{"compound": "reaction IrCp(CO)2* → Ir(CO)2* + (Cp)* on Ir(111) precovered with 5.6 NH per nm²", "system": "A = 1.61 nm²", "method": "optB88-vdW//rev-vdW-DF2", "remark": "the same calculation in rev-vdW-DF2 missed its lab check on clean surfaces' barriers; the layer has a lower arrangement that the search missed; the barrier may be too high, as the path starts above the reactants' lowest state; counts from the reactant's rearranged layer; the top may be too high, as its layer is in a higher form than the reactant's; the search may have missed a lower arrangement of the layer; no saddle was found on the path; it binds differently on the clean surface", "coverage-induced shift of the proposed path's energy maximum (vs. clean surface, gas-phase reference) [eV]": 3.13}
{"compound": "MoSi₂(112) surface reaction MoF₆* → MoF₅* + F* (tetragonal structure, Si-terminated slab, 14.5 at./nm² of preadsorbed F)", "system": "A = 1.24 nm²", "method": "optB88-vdW//rev-vdW-DF2", "remark": "the same calculation in rev-vdW-DF2 missed its lab check on clean surfaces' barriers; the layer has a lower arrangement that the search missed; the surface itself rearranges; counts from the reactant's rearranged layer; the top may be too high, as its layer is in a higher form than the reactant's; may include a further rebuilding of the surface; no saddle was found on the path; it binds differently on the clean surface; the clean surface's value is doubtful", "coverage-induced shift of the proposed path's energy maximum (vs. clean surface, gas-phase reference) [eV]": 1.63}